First-principles data

| formula | system | theory | remark | ε∞,⊥ | high-frequency dielectric constant parallel to the c axis |
|---|---|---|---|---|---|
| wurtzite-structure ZnO with 4.17% cation-site occupancy by yttrium and 2.08% charge-compensating metal-site vacancies | fully relaxed, single Zn₄₅Y₂O₄₈ SQS | PBEsol | the same calculation in r2SCAN+rVV10 missed its lab check | 5.01 | 5.07 |
| Zn₀.₆₇Mg₀.₃₃O:Se (wurtzite, 4.17% of anion sites substituted) | fully relaxed, single Zn₃₂Mg₁₆O₄₆Se₂ SQS | r2SCAN | the same calculation in r2SCAN+rVV10 missed its lab check | 3.80 | 3.89 |